formula; system; method; remark; maximum penetration depth of Xe below the topmost surface atom (negative if above it) [Å]; r_min(projectile–Pt) over the trajectory [Å]; maximum E_recoil over all Pt atoms of the slab [eV]
Pt(111) without adsorbates; one impact of a neutral 6.8 eV Xe atom, incident angle 45° (0° = normal), undeflected path 1.84 Å from one Pt and 1.91 Å from a second, both in the topmost layer, sample at 0 K; r2SCAN molecular dynamics; one trajectory, not a mean; -1.83; 2.29; 0.72